First-principles data

Task: estimate the DFT-PBEsol result for ordered In0.25Ga0.75P0.5Sb0.5 in Cmm2, orthorhombic (-3% uniaxial strain along [100]).
Answer: energy relative to the unstrained structure 6.856 meV/atom and tension-positive uniaxial stress -2.615 GPa

Task: estimate the SevenNet-0 (machine-learned potential) result for MnNi2 in P21/m (-3% uniaxial strain along [100]).
Answer: energy relative to the unstrained structure 4.260 meV/atom and tension-positive uniaxial stress -4.234 GPa

Q: What does r2SCAN+rVV10 give for C4Cl4S3 in P-1, triclinic (+0.75% biaxial strain in the (001) plane)?
A: The energy relative to the unstrained structure is 0.184 meV/atom and the average of the two in-plane principal stresses (tension taken as positive) is 0.165 GPa.

Q: What does SevenNet-0 (machine-learned potential) give for Ru5Rh in C2/m, monoclinic (+1.2% biaxial strain in the (001) plane)?
A: The energy relative to the unstrained structure is 1.991 meV/atom and the average of the two in-plane principal stresses (tension taken as positive) is 1.929 GPa.

Q: What does GFN1-xTB (tight binding) give for Ga8P4As3Sb in P3m1 (+2% uniaxial strain along [11-20], other dimensions held)?
A: The energy relative to the unstrained structure is 2.982 meV/atom and the tension-positive uniaxial stress is 2.009 GPa.

Q: What does DFT-r2SCAN give for LaAgSbF in P4/nmm, tetragonal (-3% uniaxial strain along [001])?
A: The energy relative to the unstrained structure is 2.851 meV/atom and the tension-positive uniaxial stress is -1.282 GPa.

Q: What does PET-OMAD-S (machine-learned potential) give for BaCd2P2 in P-3m1, trigonal (-1.5% biaxial strain in the (11-20) plane)?
A: The energy relative to the unstrained structure is 3.799 meV/atom and the average of the two in-plane principal stresses (tension taken as positive) is -1.689 GPa.

Q: What does DFT-PBEsol give for Zr4N3 in R3m, rhombohedral (+0.8% biaxial strain in the (0001) plane)?
A: The energy relative to the unstrained structure is 2.119 meV/atom and the average of the two in-plane principal stresses (tension taken as positive) is 3.098 GPa.